Calculated properties

formula	symmetry	system	theory	remark	result	measured
barium lutetium oxide (Ba₃Lu₂O₆)	I4/mmm	-	DFT-HSE06	-	calculated smallest valence-to-conduction band separation at the same k-point 3.87 eV; calculated band gap with SOC 3.87 eV	-
aluminum sulfide (AlS)	P6₃/mmc	temperature: 600, bands: hse06, doping: 19	Boltzmann transport with scattering in proportion to the density of states (r²SCAN's bands fitted to HSE06's, with spin-orbit coupling)	-	n-type Seebeck coefficient S (10¹⁹ cm⁻³, 600 K, DOS-proportional scattering) -347 μV K⁻¹; thermopower at 600 K for 10¹⁹ cm⁻³ hole doping with a scattering rate proportional to the density of states 424 μV K⁻¹	-
post-spinel Ru₂NaO₄	-	(001) face	DFT-r2SCAN	-	surface formation energy 1.2 J m-2	-
V3MoO6	R3	(11-20) surface	DFT-r2SCAN	-	surface formation energy 1.6 J m-2	-
CdAl4Sb4S	R3m	(0001) surface	DFT-r2SCAN	may be polar	surface formation energy 0.8 J m-2	-
Y3ZrN4	Cmmm	-	DFT-r2SCAN	-	rigidity modulus 144 GPa; Young's modulus E 345 GPa	-
AgCd2GaS4	Pmn21	-	HSE06 with spin-orbit coupling	-	HSE06 direct–fundamental gap difference including SOC 0.00 eV; SOC-induced band gap narrowing (HSE06) 0.01 eV	-
strontium magnesium phosphide (SrMg₂P₂)	P3̄m1	-	Boltzmann equation in r²SCAN	-	Wigner coherence term as a fraction of the total lattice thermal conductivity at room temperature (r2SCAN, Boltzmann transport) 1.05 %; ratio of maximum to minimum directional lattice thermal conductivity at room temperature from the Boltzmann transport equation with the r2SCAN functional 1.26; lowest directional κ_L at room temperature (r2SCAN, phonon BTE) 6.35 W/m-K; mean relative phonon linewidth at room temperature (BTE, r2SCAN) 1.10 %; directionally averaged lattice thermal conductivity κ_L at room temperature from the r2SCAN phonon BTE 7.45 W/m-K; isotropically averaged lattice contribution to the thermal conductivity for a crystallite size of 20 nm at room temperature (DFT, r2SCAN) 2.75 W/m-K	-
CdP2	Pna21	-	r²SCAN+rVV10	-	calculated density 4.18 g/cc; energy relative to competing phases -29 meV per atom; E_coh per atom 2.98 eV/atom	density 4.19 g/cm³ (α, single crystal, directly measured density)
Li₄In₄Sn intermetallic	I4/mmm	-	r²SCAN+rVV10	-	Drude plasma frequency for E ∥ a 5.83 eV; b-axis plasma energy ħω_p 5.83 eV; ħω_p,c 6.31 eV; free-carrier plasma frequency along the direction where it is highest 6.31 eV	-
BaAu₄Al₄ intermetallic	I4/m	(100) face	DFT-r2SCAN	perhaps lowered by a distortion	surface formation energy 0.9 J m-2	-
BiScO4	I41md	-	G0W0 from r²SCAN (with r²SCAN's spin-orbit coupling added)	-	calculated direct QP gap (G₀W₀+SOC) 1.72 eV; calculated minimum direct gap minus fundamental gap from G0W0 with spin-orbit coupling 0.00 eV	-
NaLiGa2Si4O12	C2	-	DFT-HSE06	-	net spin moment 0.0 μB/atom	-
hafnium aluminum carbide (Hf₂Al₄C₅)	R3̄m	-	Eliashberg theory (on r²SCAN's linear response, with PBEsol's spin-orbit correction)	-	electronic heat capacity coefficient calculated with r2SCAN, after any correction for spin-orbit interaction 5.96 mJ/(mol K²); r2SCAN superconducting critical temperature from the anisotropic Eliashberg equations with any spin–orbit coupling (SOC) correction applied 0.0 K; electron-phonon coupling parameter λ_el-ph 0.28; isotropic Migdal–Eliashberg critical temperature 0.0 K; electron–phonon coupling constant times mean square phonon energy (r2SCAN, including any spin–orbit correction) 774 meV²; logarithmic moment ω_log of the Eliashberg spectral function at the r2SCAN level, after any spin-orbit correction 35.0 meV	-
bismuth titanium niobium oxide (Bi₇Ti₄NbO₂₁)	C2	-	DFT-HSE06	-	calculated smallest valence-to-conduction band separation at the same k-point 4.00 eV; calculated band gap with SOC 3.39 eV	-
CaCu₁₀Zn₂ intermetallic	Fmmm	-	DFT-r2SCAN	-	average volume per atom 13 Å3/atom	-
Hf₂RhAu₃ intermetallic	P4mm	-	Eliashberg theory (on r²SCAN's linear response, with PBEsol's spin-orbit correction)	-	electronic heat capacity coefficient calculated with r2SCAN, after any correction for spin-orbit interaction 9.37 mJ/(mol K²); r2SCAN superconducting critical temperature from the anisotropic Eliashberg equations with any spin–orbit coupling (SOC) correction applied 1.4 K; electron-phonon coupling parameter λ_el-ph 0.563; T_c from the isotropic Eliashberg equations using r2SCAN with any SOC correction applied 0.9 K; intrinsic London penetration depth from r²SCAN, with any correction for spin-orbit coupling 74 nm; ξ_0 (clean limit, r2SCAN + any SOC correction) 418 nm	-
HgCu₂SiTe₃Se	Cm	(111̄) face	r²SCAN+rVV10	-	surface formation energy 0.5 J m-2	-
monoclinic Ga2S3	Cc	-	r²SCAN's bands fitted to HSE06's (with spin-orbit coupling)	-	bandgap of the input band structure (HSE06 with SOC) 2.92 eV	-
MgSnO3	R3c	-	HSEsol	-	calculated E_gap 4.3 eV	MgSnO3 (phase not stated): optical gap 3.38 eV (film, direct allowed, spray-deposited from 1:1 Mg:Sn solution, annealed at 500 C, Tauc plot)
La₃Cu₃Bi₄ intermetallic	I4̄3d	-	DFT-r2SCAN	-	ion-clamped dielectric constant (r²SCAN) 25.43	-
BaCuCO₃F₂	Pbcm	-	r²SCAN+U+rVV10	-	calculated smallest valence-to-conduction band separation at the same k-point 2.22 eV	-
Te₂O₅	P2₁	-	r²SCAN, from the elastic constants	-	compressional wave speed in the polycrystal 4.48 km s⁻¹; polycrystalline shear wave velocity v_s 2.83 km s⁻¹; Θ_D (elastic) 356 K	-
MnFe2Co3	P4/mmm	-	DFT-r2SCAN	-	net spin moment 2.3 μB/atom	-